Simulation summary

According to r2SCAN meta-GGA, the Mg-Zr-Cu compound MgZrCu4 (F-43m) has an E_f of -0.16 eV per atom.
At the rev-vdW-DF2 level, Hf2PtS2Se4 (Cm) (+2% uniaxial deformation along [001], cell otherwise fixed) shows an effective mass of electrons of 1.41 mₑ.
At the r²SCAN+SOC level, lithium cerium antimonide (Li3CeSb2) (P-3m1) (sheared by +3.6% between the [11-20] and [1-100] axes) shows a magnetization M of 0.17 μB per atom.
At the r2SCAN meta-GGA level, Sr4Pb3O10 (I4/mmm) shows an E_f of -2.00 eV per atom.